With DFT (PBE), we obtain for In2AlGaAs2P2 [Pmm2] (1 + 1 superlattice) an electron effective mass m* of 0.07 m_e. Calculations on Al2ScLaO6 [No. 123] (superlattice with 1/1 periodicity) with DFT (r2SCAN) yield a crystallographic density D_x of 5.472 g/cm^3, a mean nearest-neighbour distance of 1.984 Å, a lattice parameter a of 3.701 Å, a unit cell dimension c of 7.394 Å, a mean bond length at the La site for 12-fold coordination of 2.658 Å and a mean bond length at the Sc site for 12-fold coordination of 2.576 Å. With PBE+D3(BJ), we obtain for a sheet of SnS2 (two layers, parallel, S over S) an ionization potential of 6.74 eV. With r2SCAN+D3(BJ), we obtain for LiNaClI [No. 160] (remark: doubtful: it includes the strain energy of another functional's geometry) an E_f of -1.83 eV per atom. With MACE-MPA-0 (machine-learned potential), we obtain for BiLa2K2Sb [No. 44] (superlattice with 1/1 periodicity) a K_0 of 31 GPa. With DFT (PBE), we obtain for Ni2CoFe2 [No. 8] a lattice parameter a of 8.361 Å, a b-axis lattice constant of 2.502 Å, a unit cell dimension c of 6.191 Å, a crystallographic density D_x of 8.491 g/cm^3, a mean nearest-neighbour distance of 2.483 Å and a lattice parameter β (conventional cell) of 119.6 deg. Calculations on SnSb [P6/mmm] (3 + 3 superlattice) with DFT (r2SCAN) yield an electronic DOS in a window of about ±0.4 eV centered on the Fermi energy of 0.513 states/eV per atom. Calculations on V2CAs [No. 194] with DFT (r2SCAN) yield an average volume per atom of 11.8 Å3/atom. Calculations on Zr2CN [No. 164] (superlattice with 1/1 periodicity) with WC yield an electronic DOS in a window of about ±0.4 eV centered on the Fermi energy of 0.337 states/eV per atom. With DFT (PBE), we obtain for AlSc2BP4 [No. 6] a mean bond length at the Sc site for 4-fold coordination of 2.621 Å. With optB88-vdW, we obtain for Ru4Zn2SnGe [P4/mmm] (2 + 2 superlattice) an E_f of 0.12 eV per atom. Calculations on YGe2 [No. 191] with DFT (r2SCAN) yield an electronic DOS in a window of about ±0.4 eV centered on the Fermi energy of 0.444 states/eV per atom. With DFT (PBE), we obtain for PtPdSi2 [Pmc21] an electronic DOS in a window of about ±0.4 eV centered on the Fermi energy of 0.261 states/eV per atom. With PBE+D3(BJ), we obtain for MoSeS [No. 6] (superlattice with 1/1 periodicity) an average volume per atom of 18.4 Å3/atom. With PBE+D3(BJ), we obtain for an ultrathin sheet of HfSTe an E_f of -1.14 eV per atom. With PBE+D4, we obtain for AuLiMg2 [No. 225] (superlattice with 1/1 periodicity) an average volume per atom of 17.3 Å3/atom. Calculations on CdZnC2O6 [No. 155] (superlattice with 2/2 periodicity) with DFT (PBEsol) yield an average volume per atom of 10.4 Å3/atom. With HSE06@PBE, we obtain for a sheet of In2SeS (two layers, turned 180°, Se over S) a calculated band gap E_g of 2.02 eV. Calculations on CdMg2AsP [No. 25] (superlattice with 1/1 periodicity) with PW91 yield an electronic DOS in a window of about ±0.4 eV centered on the Fermi energy of 0.140 states/eV per atom. Calculations on Ca2AsH [No. 123] with MACE-MPA-0 (machine-learned potential) yield an E_f of -0.93 eV per atom. With PBE+D3(BJ), we obtain for MoTiSe2S2 [No. 156] (superlattice with 4/4 periodicity) a crystallographic density D_x of 5.336 g/cm^3, a mean nearest-neighbour distance of 2.475 Å, a lattice parameter a of 3.282 Å, a unit cell dimension c of 24.40 Å, a mean bond length at the S site for 3-fold coordination of 2.426 Å and a mean bond length at the Se site for 3-fold coordination of 2.524 Å. With MACE-MPA-0 (machine-learned potential), we obtain for NiPdGeSi [No. 6] a K_0 of 137 GPa. With DFT (r2SCAN), we obtain for an ultrathin sheet of TiSe2 (bilayer, parallel stacking, Se over Ti) a work function Φ of 5.45 eV. Calculations on an ultrathin sheet of Bi2S3 with HSE06@PBE yield a calculated lowest direct band-gap energy E_dir of 2.050 eV. With rSCAN, we obtain for Co2CuMgN [No. 123] (superlattice with 2/2 periodicity) an electronic DOS in a window of about ±0.4 eV centered on the Fermi energy of 0.511 states/eV per atom, a spin polarization P close to the Fermi level of -52.33 % and a maximum local spin moment of 1.928 Bohr magnetons. Calculations on an ultrathin sheet of Sb2Se2Te (bilayer, parallel stacking, Se over Te) with r2SCAN+D3(BJ) yield an interlayer binding energy of the bilayer of 0.330 J m⁻². Calculations on Ru2Ni2GeSi3 [Pm] with MACE-MPA-0 (machine-learned potential) yield an arithmetic mean of the Voigt and Reuss shear moduli of 87.08 GPa, a VRH-averaged elastic modulus E of 221.3 GPa, a frequency of the highest optical mode at Γ in the computed cell of 352.6 cm-1, a Poisson's ratio (Voigt–Reuss–Hill average) of 0.271, a polycrystalline P-wave velocity of 6.118 km s⁻¹ and a v_t (polycrystal) of 3.429 km s⁻¹. With optB86b-vdW, we obtain for GaIn3Te2S2 [No. 156] (remark: doubtful: it includes the strain energy of another functional's geometry) an E_f of -0.42 eV per atom. With DFT (PBE), we obtain for a sheet of MoSe2 (two layers, turned 180°, Se over a hollow) an ionization potential of 5.19 eV. Calculations on CdLaLiAs2 [No. 47] with DFT (PBEsol) yield an E_f of -0.77 eV per atom. Calculations on Sb3AlP4 [No. 25] with DFT-LDA yield an electronic DOS in a window of about ±0.4 eV centered on the Fermi energy of 0.223 states/eV per atom. With DFT (PBEsol), we obtain for Ni2PtPdCo2Fe2 [No. 47] (superlattice with 1/1 periodicity) an E_f of -0.07 eV per atom.